At the DD-r2SCAN level, Fe replacing Hf (Fe_Hf) in monoclinic HfO2 (total magnetic moment 5 μB for q = -1 and 4 μB for q = -2) (remark: the host also self-traps holes; such barriers missed their lab check, and real ones can be far lower) shows a Marcus activation energy for hole capture by the defect in charge state -2 of 2.49 eV.